First-principles data

We ran DFT-LDA on 3R-stacked bilayer WSe<sub>2</sub> (AbA BcB) (under -2% biaxial strain, stacking listed bottom to top, anions in uppercase) (remark: not checked against measurements) and found that its vacuum-aligned VBM (upper-side vacuum) is -5.294 eV and its vacuum-aligned CBM (top-side vacuum reference) is -4.004 eV.